Computed values

Crystal & Space group & Functional & Remark & Directional harmonic mean hole mass ⟨1/mh*⟩⁻¹ [m_0] \\
\hline
rhombohedral Cd4ZnS5 & R3m & DFT-LDA & - & 0.297 \\
orthorhombic CdHg3SSe3 & Amm2 & HSE06 hybrid DFT & doubtful: the gap is so narrow that the bands may be inverted & 0.080 \\